Computed values

a-InGaZnO₄ (cooling rate 270 K/ps), O atom (bonded to 2 In, 1 Ga and 1 Zn; 2.55 Å from the defect) at an O vacancy (charge +2; the missing O was bonded to 1 In, 2 Ga and 1 Zn; nearest metals Ga at 2.1 Å, In at 2.2 Å, Ga at 2.3 Å, Zn at 2.4 Å and Ga at 3.6 Å) / DFT (r2SCAN) (remark: such values missed their lab check; a learned potential made the glass) / ¹⁷O NMR quadrupolar coupling parameter C_Q: 1.61 MHz / quadrupolar asymmetry parameter ηQ: 0.53